DFT results

Within r²SCAN+U+rVV10 shifted to the HSE06 gap, serpentine Co3Si2O9H4 in P31m is found to have a photon energy at which the direct absorption coefficient reaches 1 μm⁻¹ of 4.43 eV, a computed excess of the optical onset over the energy gap of 0.38 eV, a photon energy at which the direct absorption coefficient reaches 10 μm⁻¹ of 6.10 eV, an absorption coefficient at 589 nm from direct transitions of 0.00 per μm and a η_max of an ideal 0.5 μm thick solar cell (direct transitions only) of 0.0 %.

Within r²SCAN shifted to the HSE06 gap, TiRbF5 in Imma is found to have a photon energy at which the direct absorption coefficient reaches 1 μm⁻¹ of 7.01 eV, a computed excess of the optical onset over the energy gap of 0.75 eV, a photon energy at which the direct absorption coefficient reaches 10 μm⁻¹ of 7.06 eV, an absorption coefficient at 589 nm from direct transitions of 0.00 per μm and a η_max of an ideal 0.5 μm thick solar cell (direct transitions only) of 0.0 %.

Within r²SCAN shifted to the HSE06 gap, YKSiS4 in P2_1 is found to have a photon energy at which the direct absorption coefficient reaches 1 μm⁻¹ of 4.12 eV, a computed excess of the optical onset over the energy gap of 0.25 eV, a photon energy at which the direct absorption coefficient reaches 10 μm⁻¹ of 4.53 eV, an absorption coefficient at 589 nm from direct transitions of 0.00 per μm and a η_max of an ideal 0.5 μm thick solar cell (direct transitions only) of 0.0 %.

Within r²SCAN shifted to the HSE06 gap, Nb2Mg2O7 in P-1 is found to have a photon energy at which the direct absorption coefficient reaches 1 μm⁻¹ of 5.15 eV, a computed excess of the optical onset over the energy gap of 0.15 eV, a photon energy at which the direct absorption coefficient reaches 10 μm⁻¹ of 5.49 eV, an absorption coefficient at 589 nm from direct transitions of 0.00 per μm and a η_max of an ideal 0.5 μm thick solar cell (direct transitions only) of 0.0 %.

Within r²SCAN shifted to the HSE06 gap, VZnNaO4 in I-4 is found to have a photon energy at which the direct absorption coefficient reaches 1 μm⁻¹ of 5.10 eV, a computed excess of the optical onset over the energy gap of 0.22 eV, a photon energy at which the direct absorption coefficient reaches 10 μm⁻¹ of 5.29 eV, an absorption coefficient at 589 nm from direct transitions of 0.00 per μm and a η_max of an ideal 0.5 μm thick solar cell (direct transitions only) of 0.0 %.

Within r²SCAN+rVV10 shifted to the HSE06 gap, C12H8N2O9P2VZn2 in P-1 is found to have a photon energy at which the direct absorption coefficient reaches 1 μm⁻¹ of 4.78 eV, a computed excess of the optical onset over the energy gap of 1.49 eV, a photon energy at which the direct absorption coefficient reaches 10 μm⁻¹ of 4.88 eV, an absorption coefficient at 589 nm from direct transitions of 0.00 per μm and a η_max of an ideal 0.5 μm thick solar cell (direct transitions only) of 0.2 %.

NbRb5S4F2 in Amm2 was studied in r²SCAN+rVV10 shifted to the HSE06 gap, where its photon energy at which the direct absorption coefficient reaches 1 μm⁻¹ equals 3.65 eV, its computed excess of the optical onset over the energy gap equals 0.03 eV, its photon energy at which the direct absorption coefficient reaches 10 μm⁻¹ equals 3.84 eV, its absorption coefficient at 589 nm from direct transitions equals 0.00 per μm and its η_max of an ideal 0.5 μm thick solar cell (direct transitions only) equals 0.7 %.

Within r²SCAN shifted to the HSE06 gap, Zn2AgF5 in Cmcm is found to have a photon energy at which the direct absorption coefficient reaches 1 μm⁻¹ of 4.67 eV, a computed excess of the optical onset over the energy gap of 1.24 eV, a photon energy at which the direct absorption coefficient reaches 10 μm⁻¹ of 6.69 eV, an absorption coefficient at 589 nm from direct transitions of 0.00 per μm and a η_max of an ideal 0.5 μm thick solar cell (direct transitions only) of 0.1 %.

RbCs3F4 in I4/mmm was studied in r²SCAN shifted to the HSE06 gap, where its photon energy at which the direct absorption coefficient reaches 1 μm⁻¹ equals 7.59 eV, its computed excess of the optical onset over the energy gap equals 0.37 eV, its photon energy at which the direct absorption coefficient reaches 10 μm⁻¹ equals 8.37 eV, its absorption coefficient at 589 nm from direct transitions equals 0.00 per μm and its η_max of an ideal 0.5 μm thick solar cell (direct transitions only) equals 0.0 %.

Within r²SCAN shifted to the HSE06 gap, BiY3K4O8 in R-3m is found to have a photon energy at which the direct absorption coefficient reaches 1 μm⁻¹ of 4.44 eV, a computed excess of the optical onset over the energy gap of 0.49 eV, a photon energy at which the direct absorption coefficient reaches 10 μm⁻¹ of 4.44 eV, an absorption coefficient at 589 nm from direct transitions of 0.00 per μm and a η_max of an ideal 0.5 μm thick solar cell (direct transitions only) of 0.0 %.

Within r²SCAN shifted to the HSE06 gap, HgMg2Cs3F9 in P-3m1 is found to have a photon energy at which the direct absorption coefficient reaches 1 μm⁻¹ of 5.76 eV, a computed excess of the optical onset over the energy gap of 0.42 eV, a photon energy at which the direct absorption coefficient reaches 10 μm⁻¹ of 6.11 eV, an absorption coefficient at 589 nm from direct transitions of 0.00 per μm and a η_max of an ideal 0.5 μm thick solar cell (direct transitions only) of 0.0 %.

Within r²SCAN shifted to the HSE06 gap, Na2Ba3C4N8 in P2_1/c is found to have a photon energy at which the direct absorption coefficient reaches 1 μm⁻¹ of 5.01 eV, a computed excess of the optical onset over the energy gap of 0.44 eV, a photon energy at which the direct absorption coefficient reaches 10 μm⁻¹ of 5.13 eV, an absorption coefficient at 589 nm from direct transitions of 0.00 per μm and a η_max of an ideal 0.5 μm thick solar cell (direct transitions only) of 0.0 %.

Within r²SCAN shifted to the HSE06 gap, Hf7CaO15 in P1 is found to have a photon energy at which the direct absorption coefficient reaches 1 μm⁻¹ of 6.02 eV, a computed excess of the optical onset over the energy gap of 0.18 eV, a photon energy at which the direct absorption coefficient reaches 10 μm⁻¹ of 6.48 eV, an absorption coefficient at 589 nm from direct transitions of 0.00 per μm and a η_max of an ideal 0.5 μm thick solar cell (direct transitions only) of 0.0 %.

MoGa2ScO6 in C2/c was studied in r²SCAN+U shifted to the HSE06 gap, where its photon energy at which the direct absorption coefficient reaches 1 μm⁻¹ equals 3.43 eV, its computed excess of the optical onset over the energy gap equals 0.66 eV, its photon energy at which the direct absorption coefficient reaches 10 μm⁻¹ equals 4.62 eV, its absorption coefficient at 589 nm from direct transitions equals 0.00 per μm and its η_max of an ideal 0.5 μm thick solar cell (direct transitions only) equals 1.9 %.

Within r²SCAN shifted to the HSE06 gap, Sr7H12At2 in P-6 is found to have a photon energy at which the direct absorption coefficient reaches 1 μm⁻¹ of 4.52 eV, a computed excess of the optical onset over the energy gap of 0.45 eV, a photon energy at which the direct absorption coefficient reaches 10 μm⁻¹ of 4.78 eV, an absorption coefficient at 589 nm from direct transitions of 0.00 per μm and a η_max of an ideal 0.5 μm thick solar cell (direct transitions only) of 0.0 %.

Within r²SCAN shifted to the HSE06 gap, AcMoO4Br in C2/m is found to have a photon energy at which the direct absorption coefficient reaches 1 μm⁻¹ of 4.10 eV, a computed excess of the optical onset over the energy gap of 0.71 eV, a photon energy at which the direct absorption coefficient reaches 10 μm⁻¹ of 4.73 eV, an absorption coefficient at 589 nm from direct transitions of 0.00 per μm and a η_max of an ideal 0.5 μm thick solar cell (direct transitions only) of 0.1 %.